{"formula": "ordered W0.5Mo0.5", "sg": "No. 65", "xc": "r2SCAN", "bulk elastic modulus [GPa]": 297}
{"formula": "Si2BAsO8", "sg": "P-4", "xc": "r2SCAN", "V/N [A^3/atom]": 12.8}
{"formula": "beta′-MoO3", "sg": "No. 14", "case": "temperature: 300", "xc": "derived from AMSET without the carriers' screening of phonons (r2SCAN's bands fitted to HSE06's, with spin-orbit coupling), and from the phonons' Boltzmann equation (r2SCAN)", "n-type zT_max at 900 K with κ_lat extrapolated from 300 K": 0.28}
{"formula": "NZr2", "sg": "No. 136", "case": "spin-orbit: if heavy", "xc": "r2SCAN", "minimum over directions of the phonon-limited resistivity ρ at 300 K (r2SCAN, with SOC correction if any) [micro-ohm cm]": 15.67, "r2SCAN electrical resistivity anisotropy ratio (max/min, including any SOC correction)": 2.82, "phonon-limited resistivity at 77 K from the Ziman formula (r2SCAN, including any spin-orbit correction) [micro-ohm cm]": 2.71, "temperature coefficient of the phonon-limited resistivity at 300 K (r2SCAN, with any spin-orbit correction) [% per K]": 0.420, "τ_Drude (300 K, r2SCAN, SOC-corrected where applicable) [fs]": 11.2, "unscreened plasma frequency (r2SCAN, spin-orbit corrected where applicable) [eV]": 3.98}